transition-state theory on optB88-vdW//r2SCAN+rVV10 (no better than guessing on published processes) gives the initial uptake of pentakis(dimethylamido)tantalum with no inhibitor on bare Cu(111) versus methylated amorphous SiO2 (a model of SiOCH), with 2.8 Si-CH3 and 1.4 OH per nm² (precursor at 10 Pa) (remark: r2SCAN+rVV10 missed its lab check on sticking probabilities; first steps on ideal surfaces, not a film's selectivity; one patch of a glass that a learned potential made; the slab may have a lower form; this approach missed its lab check on selectivity; uptake on Cu(111) may be too high) a log10[uptake rate on Cu(111) / uptake rate on SiOCH] at 150 °C of 0.0, a log10[uptake rate on Cu(111) / uptake rate on SiOCH] at 250 °C of -0.1 and a log10[uptake rate on Cu(111) / uptake rate on SiOCH] at 350 °C of -0.5.